crystal  space group  case  method  hydrogen adsorption energy predicted by a machine-learning interatomic potential on a structure optimised by the potential rather than by DFT [eV]  nitrogen adsorption energy predicted by a machine-learning interatomic potential on a structure optimised by the potential rather than by DFT [eV]  ΔE_H* − ΔE_N* (ML potential, geometry relaxed by the same potential and not by DFT) [eV]
(010) Mo3WN4 surface  Cmc2_1, no. 36  slab: large  learned potential, on a structure that it relaxed and DFT didn't  -0.85  -0.52  -0.33